Computed values

Within r²SCAN+rVV10, a Sb_Sn center in Pb₃SnSe₂Te₂ (P4mm, No. 99) (1-in-4 replacement) is found to have a unit-cell edge length a of 4.438 Å, a lattice constant c of 12.77 Å, an average nearest-neighbor distance at the 6-coordinate dopant site of 3.111 Å and a ΔV/V (per-atom volumes) of -0.306 %.
A neutral Vac_Na center in NaAuPbTe₂ (P1̄, No. 2) (vs. pure elements, 30 atoms/cell) was studied in PET-OMAD-S (machine-learned potential), where its defect formation energy equals 1.87 eV.
Within r²SCAN+D3(BJ), AuAlS₂ (Ibam, No. 72) is found to have a B_0 of 32 GPa.
CaPd₄Ge₂ (P4₂/mnm, No. 136) was studied in HSE06, where its mean density of states in a window of roughly ±0.4 eV centred on E_F equals 0.373 states/eV per atom.
Within HSE06, TaAgS2 (P63/mmc) is found to have a calculated energy separation between the highest filled and lowest empty states of 0.087 eV.
Within MS1, Cs2GeCl5Br (I4mm) (remark: doubtful: it includes the strain energy of another functional's geometry) is found to have a ΔH_f of -1.46 eV atom⁻¹.
Within mTASK, a sheet of WMoSTe3 (P21/m) (2 layers) is found to have a calculated VBM–CBM gap of 1.10 eV.
Within LDA, Ag₂In₂SiSe₆ (Cc, No. 9) is found to have a calculated maximum gap around the Fermi energy of 0.330 eV and a calculated energy separation between the highest filled and lowest empty states of 0.330 eV. Measurements on Ag2In2SiSe6 (Cc) find an optical gap of 1.72 eV (single crystal, 200 K).